Calculated properties

| Compound | Case | Theory | Remark | Ga 2p core-level binding energy shift relative to substitutional Ga on the Al site in charge state 0 [eV] |
|---|---|---|---|---|
| AlN | gallium–vacancy defect pair (Ga_{Al}–V_{Al}), charge -3, atom: Ga with 4 N at 1.85 to 2.00 Å, part of the defect | HSE06 ΔSCF on r²SCAN geometries | such values missed their lab check, which had only other elements | -1.69 |